Simulation summary

| Formula | Symmetry | System | Method | Shortest O-Al distance [Å] |
|---|---|---|---|---|
| Al | Fm-3m | W-O pair (W on Al's site and interstitial O), 108-site supercell, 3.44 Å apart, sharing 2 host neighbours, O beside 4 Al | DFT-r2SCAN | 1.83 |